With r²SCAN with HSE06 band edges, we obtain for the lithium self-interstitial (Liᵢ) in orthorhombic Li₃BS₃ [Pnma, #62] (defect formation energy minimized over growth conditions) (remark: further charges may be stable) an energy of defect formation with the Fermi level at the gap centre of 0.97 eV.
With r²SCAN+rVV10 with HSE06 band edges, we obtain for a vacancy on the beryllium sublattice (V_Be) in α-BeCl₂ [Ibam, #72] (defect formation energy minimized over growth conditions) an energy of defect formation with the Fermi level at the gap centre of 1.23 eV.
Calculations on Sn on In's site in Cu2InAlTe4 [I-42m] (in the growth that favours it most) with r²SCAN+rVV10 with HSE06 band edges yield an energy of defect formation with the Fermi level at the gap centre of 0.63 eV.
With r²SCAN with HSE06 band edges, we obtain for nitrogen substituting for oxygen (N_O) in rhombohedral Ga₃AlO₆ [R3̄, #148] (18f position, fractional coordinates 0.0, 0.3, 0.38, synthesis conditions most favouring the defect) (remark: further charges may be stable) an energy of defect formation with the Fermi level at the gap centre of 2.51 eV.